thermal ALD of Ti5Si3 on Si/Ti-terminated Ti5Si3(0001) from TiCpCl3, then SiCl4, then H2, doses: 10 Pa for 2 s then 100 Pa for 10 s then 100 Pa for 10 s, with 5 s purges by a mean-field microkinetic model on r2SCAN+rVV10//rev-vdW-DF2 (worse than guessing on published processes) (remark: this model missed its lab check; the model has no sink for the precursor's carbon, so any that stays limits growth; some by-products' volatility is assumed; no growth of Ti5Si3, with solid TiC favoured; that may be false, as this functional puts deposition too far uphill; not yet steady) -> net growth per cycle of silicon at a deposition temperature of 400 °C -0.040 atoms/nm², net growth per cycle of titanium at a deposition temperature of 400 °C -0.064 atoms/nm²
single Rh atom adsorbed at a close-packed step of V(110) by transition-state theory on PBEsol (remark: the same calculation in r2SCAN+rVV10 missed its lab check on barriers; the adatom is metastable, as it's lower once it enters or rearranges the surface; the prefactor is assumed, and may be tenfold off) -> step-down rate per path via exchange with a step-edge atom at 25 °C 600000 s⁻¹, step-down rate per path via exchange with a step-edge atom at 100 °C 1.2e+07 s⁻¹, step-down rate per path via exchange with a step-edge atom at 250 °C 3.6e+08 s⁻¹, step-down rate per path via exchange with a step-edge atom at 400 °C 2.4e+09 s⁻¹
Ca-doped AlN in the planar-constrained layered hexagonal phase (6.25% cation substitution, compensating vacancies at 2.08% of N sites), stress-free, one quasi-random Al45Ca3N47 cell by DFT-r2SCAN (remark: the same calculation in HSE06 missed its lab check) -> computed VBM–CBM gap (counting any defect levels) 1.65 eV
O transfer to the surface (RuO4* → RuO3* + O*) on the Al-terminated RuAl(100) slab with a preadsorbed H layer of 16.7 atoms nm⁻², 1.07 nm² cell by harmonic transition-state theory on r2SCAN+rVV10//rev-vdW-DF2 (remark: the same calculation in rev-vdW-DF2 missed its lab check on clean surfaces' barriers; the saddle has no imaginary mode on a rigid slab; the surface itself rearranges; the layer rearranges into a higher form than its reference, and a lower one may exist; may be too fast, as any rise to the separated fragments isn't counted) -> base-10 logarithm of the reaction probability per incident gas molecule at 300 °C, if not blocked by the layer 0.0